DFT results

compound, system, functional, remark, result
amorphous InGaZnO4 of low density (5.53 g/cm³), "Ga atom (bonded to 4 O; 2.61 Å from the defect) at an O vacancy (charge +2; the missing O was bonded to 1 In and 2 Ga; nearest metals In at 2.1 Å, Ga at 2.6 Å, Ga at 2.6 Å, In at 3.3 Å and Zn at 3.4 Å)", HSE06 on r2SCAN geometries, such values missed their lab check; a learned potential made the glass, ⁷¹Ga C_Q -20.5 MHz
freestanding (-111)-oriented monoclinic Hf0.5Zr0.5O2 (P21/c) thin film with a thickness of 4 cation layers, "alternating Hf/Zr atomic layers, clean surfaces", r2SCAN+rVV10, not checked against measurements, surface energy σ (mean of both faces) 1.43 J m-2; energy difference E − Em (m: bulk monoclinic P21/c phase) 489.3 meV per cation; vacuum-level difference ΔE_vac between the two sides (absolute value) 0.00 eV
phosphorus at a Σ7 (321)[-111] symmetrical tilt grain boundary in body-centered cubic molybdenum, "dopant on Mo site, 5.38 dopant atoms/nm²", r2SCAN + Landauer transport, this method missed its lab check on pure metals' clean boundaries; the solute changed the boundary's structure; may not be converged, solute-induced increase in specific grain boundary resistance 0.321 fΩ m²; resistance–area product (RA) 1.09 fΩ m²; mean reflection coefficient for electrons 56.4 %; G/A (Landauer) 0.5187 ×10¹⁵ S/m²
a single Co adatom on Ru(0001) with a quarter monolayer of S, -, DFT-PBEsol, not checked against measurements; the added element's arrangement is assumed, Ea for hopping along the fast-diffusion direction 0.407 eV
gaseous RuCpCl(CO)2, name: dicarbonylchloro(cyclopentadienyl)ruthenium, binary-encounter-Bethe (BEB) theory on Hartree-Fock orbitals with an ωB97M-V threshold, not checked against measurements; Hartree-Fock's electronic state may differ from DFT's, total electron ionization cross section at 10 eV 0.319 Å²; total electron ionization cross section at 12 eV 1.30 Å²; total electron ionization cross section at 15 eV 3.46 Å²; total electron ionization cross section at 20 eV 7.63 Å²; total electron ionization cross section at 30 eV 14.7 Å²; total electron ionization cross section at 50 eV 21.1 Å²
NO adsorbed at the bare (-111) face of monoclinic ZrO2, "not dissociated, surface concentration 0.75E14 cm-2", rev-vdW-DF2//r2SCAN+rVV10, not checked against measurements, Ead (negative values indicate attraction to the surface) -0.49 eV
amorphous SiO2 film surface with an areal OH density of 4.1/nm², "reaction O-H* + Si(nBu)(OH)3 → O-Si(nBu)(OH)2* + H2O (Si(nBu)(OH)3 = butyltrihydroxysilane), lateral cell area: 1.45 nm²", rev-vdW-DF2//r2SCAN+rVV10, r2SCAN+rVV10 missed its lab check on barriers; one patch of a glass that a learned potential made; the slab has a lower form, surface reaction barrier starting from the adsorbed state 1.22 eV; apparent barrier (transition state vs. separated reactants) -0.09 eV
appearance of Y⁺ from gas-phase YO under electron impact (co-products: O + 2 e⁻), -, ωB97M-V//ωB97X-D3(BJ), not checked against measurements; a ground state's spin is unsure; spin-contaminated, minimum energy thermochemically required for the reaction at 0 K 13.09 eV
SiH3SiH2* → SiH3* + SiH2* on Ni/Si-terminated NiSi(111), -, harmonic transition-state theory on RPBE//rev-vdW-DF2, the saddle has no imaginary mode on a rigid slab; an earlier saddle may be higher, "log10 of the forward rate constant in s⁻¹ at 200 °C 8.5; log10 of the forward rate constant in s⁻¹ at 300 °C 9.0; log10 of the forward rate constant in s⁻¹ at 400 °C 9.4; log10 of the reverse rate coefficient in s⁻¹ per surface site at 300 °C, for unit coverages of the reacting species 4.7"
hexagonal BN, phosphorus incorporated on the boron sublattice, DD-RSH-CAM, -, "shortest P–N bond length, q = +2 1.59 Å; P displacement from the ideal lattice site, charge state +2 0.77 Å; shortest P–N bond length, q = +1 1.61 Å; P displacement from the ideal lattice site, charge state +1 0.48 Å; shortest P–N bond length, q = 0 1.68 Å; P displacement from the ideal lattice site, charge state 0 0.60 Å"
a regular Hf-O bond near the interface of HfO2/nitrided SiO2 on Si(001), "1.1 Å into the amorphous SiO2 from interface 2, the first interface of SiO2 with HfO2, total charge 0, reaction: Hf-O + H2O → Hf-OH + H-O", RPBE, one path at one site in one model; the end is hardly a minimum; not checked against measurements, energy of the final state with respect to the neutral site plus free H2O 2.62 eV
amorphous Si3N4 surface with 4.3 F/nm² and 4.3 NH/nm², "etch step (*N)SiF3 + COF2(g) → *N(COF) + SiF4(g) (COF2 breaking the last Si-N back bond; once the site has reacted with 2 HF), initial d(Si-F) = 1.57, 1.58, 1.58 Å and d(Si-N) = 1.67 Å at the reacting Si, 1.67 Å bond broken, cell area 1.16 nm²", HSE06-D3(BJ)//r2SCAN+rVV10, "not checked against measurements; its edge-sharing tetrahedra may be unusually reactive; one patch of a glass that a learned potential made; one site of one small amorphous model; the surface is metastable, as it has a lower form", energy of the separated products relative to the separated reactants -0.78 eV; energy of the adsorbed products relative to the separated reactants -1.19 eV; desorption energy E_des of the volatile product 0.41 eV